Calculated properties

Formula & Symmetry & Case & Theory & Remark & Result \\
\hline
Ga5NAs4 & R3m & - & PET-OMAD-S (machine-learned potential) & - & bulk elastic modulus 74 GPa \\
CsKBi$_2$O$_4$ & C2 & - & TASK & - & calculated band gap E$_g$ 3.50 eV \\
Ni$_3$Pd & I4/mmm & on the lattice of Pt3Pd & PBEsol+DMFT & - & calculated band gap E$_g$ 0.00 eV \\
Mg$_6$NiPtPd$_4$ & I4/mmm & +1.6% uniaxial strain along [001] & r2SCAN meta-GGA & - & mean transverse normal strain -0.593 % \\
Li$_2$InAlSe$_2$S$_2$ & C2 & - & HSE06 hybrid DFT & - & mean separation ⟨d⟩ between selenium and its 4 closest neighbors 2.512 angstrom; mean separation ⟨d⟩ between sulfur and its 4 closest neighbors 2.402 angstrom \\
HgGeS & P3m1 & -2.4% biaxial strain in the (0001) plane & r²SCAN+rVV10 & - & minimum optical phonon frequency ω$_{min}$ at the Γ point (imaginary modes negative) 19.40 cm⁻¹ \\
V$_3$As & Pm$\bar{3}$n & on the lattice of V3P & HSE06 hybrid DFT & - & minimum optical phonon frequency ω$_{min}$ at the Γ point (imaginary modes negative) 154.4 cm⁻¹ \\
ScIr$_2$Al$_3$ & P6/mmm & on the lattice of YIr2Al3 & LAK & - & electronic DOS in a window of about ±0.2 eV centered on the Fermi energy 0.550 states/eV per atom \\
Au$_2$MgZn & P4/mmm & - & SOGGA & doubtful & mean magnitude of the group velocity on the Fermi surface 12.96 10⁵ m/s \\
Ag$_3$Ga & Pm$\bar{3}$m & - & r2SCAN meta-GGA & without LO-TO splitting & ω$_{max}$(Γ) 160 cm⁻¹ \\
W$_3$Mo$_3$Ru$_2$ & P$\bar{4}$m2 & - & DFT (PBEsol) & - & cell volume per atom 15.1 Å³ per atom \\
Pb$_2$Ge$_7$Si & Cm & - & LDA+SOC & - & electronic DOS in a window of about ±0.4 eV centered on the Fermi energy 0.122 states/eV per atom \\
Ta$_8$AlGaGe$_2$ & P422 & -1.2% biaxial strain in the (001) plane & AM05 & - & electronic DOS in a window of about ±0.4 eV centered on the Fermi energy 0.583 states/eV per atom \\
TiNiGa & P-62m & -1% biaxial strain in the (10-10) plane & MACE-MPA-0 (machine-learned potential) & - & strain energy 1.771 meV/atom; avg. in-plane stress (+ = tension) -2.075 GPa \\
Ca$_2$ZnO$_3$ & C2/m & - & DFT (PBEsol) & - & θ$_D$^el 505.4 K \\
B3AlP2As2 & R3m & - & PET-MAD-S 1.6 (machine-learned potential) & - & cell volume per atom 14.5 Å³ per atom \\